DFT results

Crystal & Theory & Remark & Activation enthalpy at 298 K (from separated reactants, doublet path) [kJ/mol] \\
\hline
gas-phase abstraction Ti(CH3CH(CH3)O)4 + CH3 → Ti(CH3CH(CH3)O)3(CH3C(CH3)O) + CH4 & PBE0-D3(BJ)//ωB97X-D3(BJ) & the same calculation in ωB97M-V missed its lab check on activation energies & 9.3 \\